Computed values

With r2SCAN with a full core hole, we obtain for the O atom (of those within 4 Å) whose 1s level changes most at an O vacancy (charge 0) in amorphous phase of In-Ga-Zn-O with 2:1:2 cation stoichiometry (remark: such values missed their lab check; a learned potential made the glass; some sites may ionize in a larger cell; some sites include a lasting rearrangement of the glass) a shift of the onset of the O K-edge absorption (relative to the same atom without the defect, highest of 27 sites) of 0.33 eV, a scatter (1σ) of the shift of the onset of the O K-edge absorption (over 27 sites) of 0.34 eV, a shift of the onset of the O K-edge absorption (relative to the same atom without the defect, mean over the 5 sites where it's bonded to 2 In, 1 Ga and 1 Zn) of -0.28 eV and a shift of the onset of the O K-edge absorption (relative to the same atom without the defect, mean over the 3 sites where it's bonded to 1 In and 2 Ga) of -0.21 eV. Calculations on an O atom (bonded to 3 In and 1 Zn; 2.68 Å from the defect) at an O vacancy holding one H (charge -1; as H on metal; the missing O was bonded to 3 In; nearest metals In at 2.0 Å, In at 2.1 Å, In at 2.3 Å, In at 3.1 Å and In at 3.3 Å) in amorphous phase of In-Ga-Zn-O with 4:1:1 cation stoichiometry with r2SCAN (remark: not checked against measurements; a learned potential made the glass; metals trap two of the electrons, and in HSE06 such forms are almost never as stable as charge +1; includes a lasting rearrangement of the glass; without the cell's charged background, about 0.2 eV higher per unit of positive charge; with the core hole its sign may differ) yield an initial-state O 1s binding-energy shift (relative to its element's mean in the defect-free film) of 0.24 eV and an initial-state O 1s binding-energy shift (relative to the same atom without the defect) of -0.38 eV. Calculations on a C atom (bonded to 3 H and N; one of 4 alike) of intact adsorbed SiMe2(NMe2)2 on TiO2(101) (anatase, clean surface) (0.86 nm⁻² coverage) with PBEsol ΔSCF on r2SCAN+rVV10 geometries (remark: not checked against measurements) yield a core-level C 1s binding-energy shift (relative to C bonded to 3 H and N in gaseous SiMe2(NMe2)2) of -0.25 eV. Calculations on the aqueous equilibrium [Hf(HPO4)(H2PO4)(OH)(H2O)3] ⇌ [Hf(HPO4)2(OH)(H2O)2]⁻ + H2O + H⁺ (ligand, in any protonation state: phosphate) with r2SCAN-D4/SMD//B3LYP-D4 with no outer waters and a literature proton hydration energy (remark: the same calculation in ωB97M-V/SMD missed its lab check; the method's mean absolute error on like measurements is 4.0 log units) yield a pKa at 25 °C of 1.4. Calculations on one N atom captured by the P monovacancy in hexagonal molybdenum phosphide (P-6m2, #187) (N coordinated by 6 Mo, vacancy formation energy included, N from NH3 releasing H2, removed P referenced to elemental P) with PBEsol on rescaled r2SCAN geometries (remark: not checked against measurements) yield a solution energy (without zero-point energy) of 3.29 eV and a solution energy (with zero-point energy from r2SCAN) of 2.84 eV. With r2SCAN, we obtain for an O atom (bonded to 1 In and 2 Ga; 3.55 Å from the defect) at interstitial H (charge +1; as a hydroxyl; nearest metals Ga at 2.5 Å, Ga at 2.6 Å, In at 2.8 Å, Ga at 2.8 Å and In at 2.9 Å) in amorphous In-Ga oxide (In:Ga = 1:5) (remark: not checked against measurements; a learned potential made the glass; without the cell's charged background, about 0.2 eV higher per unit of positive charge; with the core hole its sign may differ) an initial-state O 1s binding-energy shift (relative to its element's mean in the defect-free film) of 0.22 eV and an initial-state O 1s binding-energy shift (relative to the same atom without the defect) of 0.08 eV. Calculations on the V_Ge–Si_Ge complex in rutile germania (P42/mnm, #136) (charge -3, spin 1/2, about C1 symmetry, nucleus: Ge with 6 O at 1.74 to 1.95 Å, 1.93 Å from the atom with the most spin) with PBEsol on HSE06 geometries (remark: the isotropic part lacks core polarization) yield an isotropic ⁷³Ge hyperfine coupling a of 10.1 MHz and an axial ⁷³Ge hyperfine coupling b (A∥ = a + 2b) of 0.21 MHz. Calculations on F on N's site with added H near the interface of Al2O3 on GaN(0001) (4.7 Å from the Al2O3/Ga-face GaN(0001) interface (interface 1), on the GaN side) with HISS (remark: one site in one model; a metastable level in HSE06; its depth differs with its charge; the same calculation in HSE06 missed its lab check) yield a transition level above valence band of GaN (+3/+2) of 3.06 eV and a transition level above valence band of GaN (+2/+1) of 0.51 eV.